{"formula": "a-InGaZnO (In:Ga:Zn = 2:3:1)", "case": "O atom (bonded to 2 In and 1 Ga; 2.78 Å from the defect) at an O vacancy (charge 0; the missing O was bonded to 2 In, 1 Ga and 1 Zn; nearest metals In at 1.9 Å, Ga at 2.2 Å, Zn at 2.4 Å, In at 2.8 Å and Ga at 3.5 Å)", "xc": "r2SCAN meta-GGA", "remark": "such values missed their lab check; a learned potential made the glass", "quadrupole coupling C_Q of ¹⁷O [MHz]": 5.05, "field-gradient asymmetry η": 0.75}
{"formula": "amorphous indium zinc oxide with an atomic In:Zn ratio of 2:1", "case": "O atom (bonded to 2 In and 1 Zn; to 3 In and 1 Zn without the defect; 1.58 Å from the defect) at interstitial H (charge +1; as a hydroxyl; nearest metals In at 2.5 Å, In at 2.6 Å, Zn at 2.7 Å, In at 2.8 Å and Zn at 2.9 Å)", "xc": "HSE06 on r2SCAN geometries", "remark": "such values missed their lab check; a learned potential made the glass", "quadrupole coupling C_Q of ¹⁷O [MHz]": -3.53}
{"formula": "a-InGaZnO (In:Ga:Zn = 3:1:1)", "case": "O atom (bonded to 3 In and 1 Zn; 3.09 Å from the defect) at an O vacancy with one H 2.9 Å away (charge -1; as H on metal; the missing O was bonded to 2 In, 1 Ga and 1 Zn; the metals nearest to the vacant site are Ga at 1.4 Å, In at 2.0 Å, In at 2.2 Å, Zn at 2.4 Å and Ga at 3.2 Å)", "xc": "r2SCAN meta-GGA", "remark": "such values missed their lab check; a learned potential made the glass; the structure isn't a minimum in HSE06; it may ionize in a larger cell; metals trap two of the electrons, and in HSE06 such forms are almost never as stable as charge +1", "quadrupole coupling C_Q of ¹⁷O [MHz]": -2.33, "field-gradient asymmetry η": 0.66}
{"formula": "amorphous In-Ga oxide (In:Ga = 1:1)", "case": "O atom (bonded to 2 In and 1 Ga; 3.39 Å from the defect) at interstitial H (charge -1; as H on metal; nearest metals In at 1.8 Å, In at 2.0 Å, Ga at 3.1 Å, Ga at 3.5 Å and Ga at 3.7 Å)", "xc": "LAK on r2SCAN geometries", "remark": "such values missed their lab check; a learned potential made the glass; usually not the lowest form at this charge", "quadrupole coupling C_Q of ¹⁷O [MHz]": 4.97}
{"formula": "amorphous indium gallium oxide with an atomic In:Ga ratio of 1:5", "case": "O atom (bonded to 3 Ga at 1.88 to 2.01 Å), defect-free, melt-quenched sample 3", "xc": "r2SCAN with semicore states", "remark": "such values missed their lab check; a learned potential made the glass", "quadrupole coupling C_Q of ¹⁷O [MHz]": 3.93}
{"formula": "amorphous indium gallium oxide with an atomic In:Ga ratio of 2:1", "case": "O atom (bonded to 3 In and 1 Ga at 1.92 to 2.29 Å), defect-free, melt-quenched sample 5", "xc": "r2SCAN with semicore states", "remark": "such values missed their lab check; a learned potential made the glass", "quadrupole coupling C_Q of ¹⁷O [MHz]": -2.98}
{"formula": "a-InGaZnO (In:Ga:Zn = 2:1:3)", "case": "O atom (bonded to 4 Zn; 3.03 Å from the defect) at an O vacancy (charge 0; the missing O was bonded to 2 In and 2 Zn; nearest metals Zn at 1.4 Å, In at 1.8 Å, Zn at 1.9 Å, In at 2.5 Å and In at 3.5 Å)", "xc": "LAK on r2SCAN geometries", "remark": "such values missed their lab check; a learned potential made the glass; the sign means little, as η is near 1", "quadrupole coupling C_Q of ¹⁷O [MHz]": -1.00}
{"formula": "amorphous indium zinc oxide with an atomic In:Zn ratio of 1:3", "case": "O atom (neighbours Zn at 1.96 Å (which has 4 O), Zn at 1.97 Å (3 O), Zn at 2.06 Å (5 O), In at 2.18 Å (4 O); 2.49 Å from the defect) at an O vacancy holding one H (charge -1; as H on metal; the missing O was bonded to 1 In and 3 Zn; nearest metals In at 1.7 Å, Zn at 1.9 Å, Zn at 2.0 Å, Zn at 2.2 Å and Zn at 3.1 Å)", "xc": "r2SCAN meta-GGA", "remark": "such values missed their lab check; a learned potential made the glass; it may ionize in a larger cell; metals trap two of the electrons, and in HSE06 such forms are almost never as stable as charge +1", "quadrupole coupling C_Q of ¹⁷O [MHz]": 2.93, "field-gradient asymmetry η": 0.60}
{"formula": "amorphous Ga-Zn oxide (Ga:Zn = 5:1)", "case": "O atom (bonded to 3 Ga; 2.47 Å from the defect) at interstitial H (charge -1; as H on metal; nearest metals Ga at 1.6 Å, Ga at 2.1 Å, Ga at 2.5 Å, Ga at 3.0 Å and Ga at 3.7 Å)", "xc": "HSE06 on r2SCAN geometries", "remark": "such values missed their lab check; a learned potential made the glass; usually not the lowest form at this charge; includes a lasting rearrangement of the glass", "quadrupole coupling C_Q of ¹⁷O [MHz]": 5.87}
{"formula": "amorphous indium gallium oxide with an atomic In:Ga ratio of 3:1", "case": "O atom (bonded to 2 In and 2 Ga; 3.38 Å from the defect) at an O vacancy (charge +2; the missing O was bonded to 2 In and 1 Ga; nearest metals In at 2.3 Å, Ga at 2.3 Å, In at 2.4 Å, Ga at 3.2 Å and In at 3.4 Å)", "xc": "HSE06 on r2SCAN geometries", "remark": "such values missed their lab check; a learned potential made the glass; includes a lasting rearrangement of the glass", "quadrupole coupling C_Q of ¹⁷O [MHz]": 2.05}
{"formula": "a-InGaZnO (In:Ga:Zn = 3:2:1)", "case": "O atom (bonded to 2 In, 1 Ga and 1 Zn at 1.98 to 2.11 Å), defect-free, melt-quenched sample 8", "xc": "LAK on r2SCAN geometries", "remark": "such values missed their lab check; a learned potential made the glass", "quadrupole coupling C_Q of ¹⁷O [MHz]": 4.00}
{"formula": "amorphous gallium zinc oxide with an atomic Ga:Zn ratio of 1:5", "case": "O atom (bonded to 4 Zn; 3.08 Å from the defect) at an O vacancy with one H 2.6 Å away (charge -1; as H on metal; the missing O was bonded to 1 Ga and 2 Zn; the metals nearest to the vacant site are Zn at 1.4 Å, Zn at 1.5 Å, Zn at 1.8 Å, Ga at 2.5 Å and Zn at 2.9 Å)", "xc": "HSE06 on r2SCAN geometries", "remark": "such values missed their lab check; a learned potential made the glass; it may ionize in a larger cell; metals trap two of the electrons, and in HSE06 such forms are almost never as stable as charge +1", "quadrupole coupling C_Q of ¹⁷O [MHz]": -1.77}